Relaxed structures from a DFT study of CH3 adsorbed on Ru(0001) precovered with 1.3 (Cp) per nm²

They can include metastable forms and reference structures, such as a clean host or a free molecule. Learned potentials proposed many of the starting structures, and made any amorphous part.

A slab (C11H13Ru100), relaxed in rev-vdW-DF2 with the first 50 atoms held:
124
Lattice="13.5531 0 0 -6.7765 11.7373 0 0 0 22.5" pbc="T T F"
Ru 0 1.565 6
Ru 2.711 1.565 6
Ru 5.421 1.565 6
Ru 8.132 1.565 6
Ru 10.842 1.565 6
Ru -1.355 3.912 6
Ru 1.355 3.912 6
Ru 4.066 3.912 6
Ru 6.777 3.912 6
Ru 9.487 3.912 6
Ru -2.711 6.26 6
Ru 0 6.26 6
Ru 2.711 6.26 6
Ru 5.421 6.26 6
Ru 8.132 6.26 6
Ru -4.066 8.607 6
Ru -1.355 8.607 6
Ru 1.355 8.607 6
Ru 4.066 8.607 6
Ru 6.776 8.607 6
Ru -5.421 10.955 6
Ru -2.711 10.955 6
Ru 0 10.955 6
Ru 2.711 10.955 6
Ru 5.421 10.955 6
Ru 1.355 0.782 8.138
Ru 4.066 0.782 8.138
Ru 6.777 0.782 8.138
Ru 9.487 0.782 8.138
Ru 12.198 0.782 8.138
Ru 0 3.13 8.138
Ru 2.711 3.13 8.138
Ru 5.421 3.13 8.138
Ru 8.132 3.13 8.138
Ru 10.843 3.13 8.138
Ru -1.355 5.477 8.138
Ru 1.355 5.477 8.138
Ru 4.066 5.477 8.138
Ru 6.777 5.477 8.138
Ru 9.487 5.477 8.138
Ru -2.711 7.825 8.138
Ru 0 7.825 8.138
Ru 2.711 7.825 8.138
Ru 5.421 7.825 8.138
Ru 8.132 7.825 8.138
Ru -4.066 10.172 8.138
Ru -1.355 10.172 8.138
Ru 1.355 10.172 8.138
Ru 4.066 10.172 8.138
Ru 6.777 10.172 8.138
Ru 5.427 6.264 10.247
Ru 2.708 10.951 10.244
Ru -0.001 1.564 10.282
Ru 2.711 1.559 10.275
Ru 5.413 1.565 10.257
Ru 8.135 1.571 10.27
Ru 10.849 1.567 10.26
Ru -1.354 3.913 10.274
Ru 1.353 3.915 10.281
Ru 4.069 3.912 10.277
Ru 6.784 3.919 10.279
Ru 9.493 3.916 10.283
Ru -2.709 6.264 10.276
Ru -0.002 6.259 10.274
Ru 2.706 6.261 10.278
Ru 8.136 6.26 10.277
Ru -4.062 8.605 10.277
Ru -1.359 8.603 10.281
Ru 1.356 8.604 10.274
Ru 4.068 8.608 10.278
Ru 6.775 8.609 10.275
Ru -5.42 10.957 10.27
Ru -2.713 10.95 10.264
Ru -0.005 10.954 10.275
Ru 5.419 10.956 10.268
Ru 1.369 0.777 12.327
Ru 6.775 0.768 12.341
Ru 9.508 0.787 12.344
Ru 0.027 3.147 12.334
Ru 2.667 3.143 12.319
Ru 8.172 3.169 12.33
Ru 10.84 3.163 12.333
Ru -1.354 5.478 12.338
Ru 1.348 5.479 12.339
Ru 9.49 5.476 12.34
Ru -2.712 7.82 12.346
Ru 0.013 7.825 12.34
Ru 2.672 7.814 12.326
Ru 8.171 7.839 12.331
Ru -1.36 10.128 12.322
Ru 1.338 10.134 12.325
Ru -4.09 10.163 12.335
Ru 6.809 10.158 12.323
Ru 4.056 0.769 12.431
Ru 12.227 0.793 12.421
Ru 5.404 3.12 12.36
Ru 4.068 5.489 12.36
Ru 6.781 5.498 12.372
Ru 5.429 7.801 12.361
Ru 4.074 10.157 12.395
C 5.421 6.263 14.043
C 6.498 2.154 14.429
H 4.495 5.758 14.442
C 12.189 0 14.535
C 4.969 0.379 14.536
C 6.404 0.706 14.474
C 9.936 0.72 14.462
C 11.342 1.156 14.512
C 5.168 2.729 14.489
H 6.304 5.716 14.476
H 5.435 7.28 14.512
C 4.552 10.537 14.509
C 3.185 10.996 14.46
C 4.221 1.599 14.551
H 7.397 2.713 14.714
H 2.341 10.382 14.787
H 11.641 2.136 14.888
H -2.18 11.166 14.919
H 7.153 0.08 14.96
H 9.163 1.274 15
H 3.218 1.695 14.966
H 4.968 3.67 15.004
H 4.844 9.602 14.989
H 6.419 11.731 14.955

A slab (C11H13Ru100), relaxed in rev-vdW-DF2 with the first 50 atoms held:
124
Lattice="13.5531 0 0 -6.7765 11.7373 0 0 0 22.5" pbc="T T F"
Ru 0 1.565 6
Ru 2.711 1.565 6
Ru 5.421 1.565 6
Ru 8.132 1.565 6
Ru 10.842 1.565 6
Ru -1.355 3.912 6
Ru 1.355 3.912 6
Ru 4.066 3.912 6
Ru 6.777 3.912 6
Ru 9.487 3.912 6
Ru -2.711 6.26 6
Ru 0 6.26 6
Ru 2.711 6.26 6
Ru 5.421 6.26 6
Ru 8.132 6.26 6
Ru -4.066 8.607 6
Ru -1.355 8.607 6
Ru 1.355 8.607 6
Ru 4.066 8.607 6
Ru 6.776 8.607 6
Ru -5.421 10.955 6
Ru -2.711 10.955 6
Ru 0 10.955 6
Ru 2.711 10.955 6
Ru 5.421 10.955 6
Ru 1.355 0.782 8.138
Ru 4.066 0.782 8.138
Ru 6.777 0.782 8.138
Ru 9.487 0.782 8.138
Ru 12.198 0.782 8.138
Ru 0 3.13 8.138
Ru 2.711 3.13 8.138
Ru 5.421 3.13 8.138
Ru 8.132 3.13 8.138
Ru 10.843 3.13 8.138
Ru -1.355 5.477 8.138
Ru 1.355 5.477 8.138
Ru 4.066 5.477 8.138
Ru 6.777 5.477 8.138
Ru 9.487 5.477 8.138
Ru -2.711 7.825 8.138
Ru 0 7.825 8.138
Ru 2.711 7.825 8.138
Ru 5.421 7.825 8.138
Ru 8.132 7.825 8.138
Ru -4.066 10.172 8.138
Ru -1.355 10.172 8.138
Ru 1.355 10.172 8.138
Ru 4.066 10.172 8.138
Ru 6.777 10.172 8.138
Ru 2.706 10.951 10.242
Ru -0.001 1.566 10.28
Ru 2.71 1.558 10.267
Ru 5.413 1.565 10.259
Ru 8.138 1.573 10.274
Ru 10.847 1.565 10.265
Ru -1.352 3.912 10.275
Ru 1.352 3.915 10.284
Ru 4.072 3.914 10.271
Ru 6.787 3.913 10.268
Ru 9.488 3.917 10.287
Ru -2.712 6.267 10.273
Ru -0.001 6.262 10.27
Ru 2.71 6.264 10.28
Ru 5.421 6.257 10.272
Ru 8.139 6.263 10.277
Ru -4.057 8.61 10.273
Ru -1.359 8.602 10.286
Ru 1.354 8.601 10.278
Ru 4.061 8.608 10.273
Ru 6.776 8.616 10.276
Ru -5.418 10.955 10.268
Ru -2.715 10.954 10.269
Ru -0.004 10.956 10.275
Ru 5.419 10.951 10.269
Ru 1.37 0.776 12.327
Ru 6.77 0.773 12.339
Ru 0.023 3.149 12.335
Ru 2.673 3.147 12.319
Ru 8.165 3.174 12.332
Ru 10.84 3.163 12.33
Ru -1.355 5.478 12.338
Ru 1.357 5.482 12.342
Ru 4.021 5.478 12.328
Ru 9.523 5.46 12.339
Ru -2.702 7.828 12.345
Ru 0.008 7.827 12.342
Ru 2.697 7.799 12.337
Ru 5.437 7.792 12.347
Ru -1.362 10.128 12.326
Ru 1.336 10.134 12.328
Ru -4.082 10.169 12.337
Ru 6.815 10.2 12.326
Ru 4.056 0.778 12.43
Ru 9.505 0.792 12.357
Ru 12.226 0.793 12.427
Ru 5.412 3.145 12.361
Ru 6.792 5.52 12.359
Ru 8.126 7.822 12.363
Ru 4.063 10.16 12.375
C 6.784 7.027 14.064
C 6.45 2.27 14.432
C 3.095 11.109 14.441
C 4.954 0.466 14.536
C 6.385 0.816 14.468
C 9.966 0.823 14.475
C 11.404 1.148 14.526
C 5.114 2.817 14.5
H 6.807 6.004 14.522
H 5.874 7.53 14.486
H 7.673 7.57 14.484
C 4.425 10.533 14.489
C 5.375 11.663 14.534
C 4.186 1.673 14.552
H 7.342 2.841 14.716
H 2.204 10.554 14.753
H 11.78 2.092 14.925
H -2.177 11.249 14.929
H 6.381 11.571 14.944
H 7.138 0.217 14.983
H 9.227 1.438 14.993
H 3.177 1.751 14.956
H 4.886 3.775 14.971
H 4.623 9.585 14.992

A slab (C11H13Ru100), relaxed in rev-vdW-DF2 with the first 50 atoms held:
124
Lattice="13.5531 0 0 -6.7765 11.7373 0 0 0 22.5" pbc="T T F"
Ru 0 1.565 6
Ru 2.711 1.565 6
Ru 5.421 1.565 6
Ru 8.132 1.565 6
Ru 10.842 1.565 6
Ru -1.355 3.912 6
Ru 1.355 3.912 6
Ru 4.066 3.912 6
Ru 6.777 3.912 6
Ru 9.487 3.912 6
Ru -2.711 6.26 6
Ru 0 6.26 6
Ru 2.711 6.26 6
Ru 5.421 6.26 6
Ru 8.132 6.26 6
Ru -4.066 8.607 6
Ru -1.355 8.607 6
Ru 1.355 8.607 6
Ru 4.066 8.607 6
Ru 6.776 8.607 6
Ru -5.421 10.955 6
Ru -2.711 10.955 6
Ru 0 10.955 6
Ru 2.711 10.955 6
Ru 5.421 10.955 6
Ru 1.355 0.782 8.138
Ru 4.066 0.782 8.138
Ru 6.777 0.782 8.138
Ru 9.487 0.782 8.138
Ru 12.198 0.782 8.138
Ru 0 3.13 8.138
Ru 2.711 3.13 8.138
Ru 5.421 3.13 8.138
Ru 8.132 3.13 8.138
Ru 10.843 3.13 8.138
Ru -1.355 5.477 8.138
Ru 1.355 5.477 8.138
Ru 4.066 5.477 8.138
Ru 6.777 5.477 8.138
Ru 9.487 5.477 8.138
Ru -2.711 7.825 8.138
Ru 0 7.825 8.138
Ru 2.711 7.825 8.138
Ru 5.421 7.825 8.138
Ru 8.132 7.825 8.138
Ru -4.066 10.172 8.138
Ru -1.355 10.172 8.138
Ru 1.355 10.172 8.138
Ru 4.066 10.172 8.138
Ru 6.777 10.172 8.138
Ru 0.004 1.568 10.261
Ru 2.711 1.563 10.271
Ru 5.419 1.562 10.284
Ru 8.131 1.563 10.287
Ru 10.836 1.569 10.271
Ru -1.364 3.917 10.252
Ru 1.351 3.911 10.277
Ru 4.068 3.911 10.279
Ru 6.78 3.908 10.268
Ru 9.487 3.909 10.277
Ru -2.714 6.257 10.28
Ru -0.004 6.257 10.273
Ru 2.707 6.26 10.257
Ru 5.419 6.261 10.273
Ru 8.136 6.263 10.262
Ru -4.069 8.607 10.277
Ru -1.352 8.61 10.282
Ru 1.356 8.611 10.275
Ru 4.059 8.612 10.29
Ru 6.774 8.613 10.275
Ru -5.415 10.953 10.256
Ru -2.714 10.956 10.27
Ru 0.003 10.953 10.276
Ru 2.707 10.959 10.261
Ru 5.422 10.964 10.279
Ru 4.088 0.775 12.34
Ru 6.772 0.783 12.339
Ru 9.459 0.772 12.339
Ru 2.759 3.11 12.32
Ru 5.408 3.105 12.334
Ru 8.151 3.079 12.337
Ru 10.826 3.136 12.333
Ru -1.339 5.494 12.327
Ru 6.761 5.463 12.337
Ru -2.67 7.843 12.323
Ru -0.029 7.841 12.334
Ru 5.414 7.878 12.326
Ru -4.039 10.179 12.326
Ru -1.354 10.175 12.342
Ru 1.363 10.178 12.34
Ru 4.054 10.16 12.331
Ru 6.784 10.163 12.32
Ru 1.367 0.775 12.43
Ru 12.187 0.772 12.359
Ru 0.012 3.148 12.367
Ru 1.359 5.499 12.368
Ru 4.042 5.48 12.364
Ru 9.503 5.479 12.403
Ru 2.711 7.825 12.378
Ru 8.141 7.837 12.409
C 2.703 6.274 14.059
C -1.089 2.124 14.444
C 0.475 0.381 14.539
C 12.586 0.682 14.494
C 1.202 1.617 14.54
C 0.232 2.729 14.485
C 8.383 5.047 14.492
C 7.039 5.622 14.469
H 1.804 5.76 14.494
H 3.599 5.752 14.49
C 9.353 6.105 14.544
C 7.213 7.074 14.497
H 2.701 7.31 14.496
C 8.614 7.385 14.547
H 11.554 2.655 14.742
H 8.58 4.021 14.812
H 6.425 7.76 14.819
H -5.907 11.185 14.942
H 11.838 0.043 14.965
H 2.203 1.729 14.956
H 0.41 3.676 14.999
H 6.198 5.129 14.961
H -3.21 5.999 14.987
H -4.534 8.293 14.994

A slab (C11H13Ru100), relaxed in rev-vdW-DF2 with the first 50 atoms held:
124
Lattice="13.5531 0 0 -6.7765 11.7373 0 0 0 22.5" pbc="T T F"
Ru 0 1.565 6
Ru 2.711 1.565 6
Ru 5.421 1.565 6
Ru 8.132 1.565 6
Ru 10.842 1.565 6
Ru -1.355 3.912 6
Ru 1.355 3.912 6
Ru 4.066 3.912 6
Ru 6.777 3.912 6
Ru 9.487 3.912 6
Ru -2.711 6.26 6
Ru 0 6.26 6
Ru 2.711 6.26 6
Ru 5.421 6.26 6
Ru 8.132 6.26 6
Ru -4.066 8.607 6
Ru -1.355 8.607 6
Ru 1.355 8.607 6
Ru 4.066 8.607 6
Ru 6.776 8.607 6
Ru -5.421 10.955 6
Ru -2.711 10.955 6
Ru 0 10.955 6
Ru 2.711 10.955 6
Ru 5.421 10.955 6
Ru 1.355 0.782 8.138
Ru 4.066 0.782 8.138
Ru 6.777 0.782 8.138
Ru 9.487 0.782 8.138
Ru 12.198 0.782 8.138
Ru 0 3.13 8.138
Ru 2.711 3.13 8.138
Ru 5.421 3.13 8.138
Ru 8.132 3.13 8.138
Ru 10.843 3.13 8.138
Ru -1.355 5.477 8.138
Ru 1.355 5.477 8.138
Ru 4.066 5.477 8.138
Ru 6.777 5.477 8.138
Ru 9.487 5.477 8.138
Ru -2.711 7.825 8.138
Ru 0 7.825 8.138
Ru 2.711 7.825 8.138
Ru 5.421 7.825 8.138
Ru 8.132 7.825 8.138
Ru -4.066 10.172 8.138
Ru -1.355 10.172 8.138
Ru 1.355 10.172 8.138
Ru 4.066 10.172 8.138
Ru 6.777 10.172 8.138
Ru 2.704 10.953 10.244
Ru -0.003 1.563 10.283
Ru 2.715 1.558 10.272
Ru 5.413 1.567 10.262
Ru 8.139 1.569 10.277
Ru 10.849 1.56 10.277
Ru -1.348 3.912 10.274
Ru 1.354 3.918 10.285
Ru 4.071 3.914 10.266
Ru 6.782 3.923 10.266
Ru 9.484 3.915 10.287
Ru -2.709 6.272 10.271
Ru 0.008 6.265 10.267
Ru 2.71 6.258 10.285
Ru 5.426 6.256 10.275
Ru 8.124 6.268 10.272
Ru -4.064 8.603 10.277
Ru -1.358 8.598 10.285
Ru 1.352 8.602 10.276
Ru 4.066 8.605 10.268
Ru 6.779 8.611 10.278
Ru -5.418 10.956 10.268
Ru -2.713 10.952 10.263
Ru -0.004 10.954 10.272
Ru 5.425 10.951 10.261
Ru 1.368 0.786 12.328
Ru 6.773 0.777 12.332
Ru 0.052 3.124 12.334
Ru 2.678 3.155 12.319
Ru 8.118 3.165 12.324
Ru 10.841 3.181 12.338
Ru 1.36 5.48 12.342
Ru 4.064 5.494 12.333
Ru 6.776 5.514 12.339
Ru 0.014 7.835 12.34
Ru 2.704 7.796 12.332
Ru 5.428 7.794 12.329
Ru 8.127 7.833 12.339
Ru -2.718 7.869 12.341
Ru -1.36 10.126 12.327
Ru 1.331 10.136 12.33
Ru -4.086 10.158 12.335
Ru 4.066 10.153 12.347
Ru 6.818 10.165 12.334
Ru 4.054 0.777 12.417
Ru 9.509 0.787 12.377
Ru 12.226 0.783 12.43
Ru 5.421 3.146 12.399
Ru -1.36 5.47 12.362
Ru 9.498 5.475 12.365
C -2.705 4.74 14.063
C 3.023 11.168 14.437
C 5.066 0.423 14.507
C 6.438 0.948 14.453
C 10.057 0.856 14.499
C 11.527 1.018 14.549
C 6.316 2.41 14.469
C 4.925 2.772 14.535
H -1.8 5.28 14.461
H 9.963 5.307 14.469
C 4.283 10.442 14.471
C 5.347 11.454 14.519
C 4.144 1.519 14.552
H 10.832 3.748 14.566
H 2.077 10.705 14.736
H 7.122 3.071 14.803
H -1.943 11.153 14.857
H 6.352 11.237 14.885
H 7.242 0.448 14.997
H 3.143 1.455 14.979
H 9.381 1.549 15.005
H 12.018 1.883 14.995
H 4.563 3.699 14.981
H 4.38 9.469 14.954
